Simulation summary

Calculations on La2AuTl (space group Amm2, no. 38) with r²SCAN yield a volumetric mass density of 9.28 g/cm^3, a decomposition energy (negative if stable) of 59 meV per atom, a cohesive energy (E_coh) of 3.99 eV per atom and a total DOS at the Fermi energy of 0.79 per eV per atom.
With r²SCAN, we obtain for PdZn2 (space group P6222, no. 180) a volumetric mass density of 9.36 g/cm^3, a decomposition energy (negative if stable) of 26 meV per atom, a cohesive energy (E_coh) of 2.77 eV per atom and a total DOS at the Fermi energy of 0.31 per eV per atom.
With PBE, we obtain for Rb3ScF6 (space group Fm-3m, no. 225) a volumetric mass density of 3.32 g/cm^3, a decomposition energy (negative if stable) of 27 meV per atom and a cohesive energy (E_coh) of 4.60 eV per atom.
Calculations on RbNaFe2O4 (space group P21, no. 4) with PBE yield a volumetric mass density of 3.81 g/cm^3, a decomposition energy (negative if stable) of 22 meV per atom and a cohesive energy (E_coh) of 4.52 eV per atom.
With PBE, we obtain for HoIrAl (space group Pnma, no. 62) a volumetric mass density of 11.13 g/cm^3, a decomposition energy (negative if stable) of -107 meV per atom and a total DOS at the Fermi energy of 0.58 per eV per atom.
With r²SCAN+rVV10, we obtain for RbAu2Br7 (space group P-1, no. 2) a volumetric mass density of 5.21 g/cm^3, a decomposition energy (negative if stable) of 58 meV per atom and a cohesive energy (E_coh) of 2.41 eV per atom.
Calculations on Pb3FeAs8O24 (space group C2/m) with r²SCAN+U+rVV10 yield a volumetric mass density of 6.36 g/cm^3.
With r²SCAN, we obtain for La2Au2ZnGe (space group Pmmn) (no spin) a volumetric mass density of 9.39 g/cm^3, a cohesive energy (E_coh) of 4.19 eV per atom and a total DOS at the Fermi energy of 0.373 per eV per atom.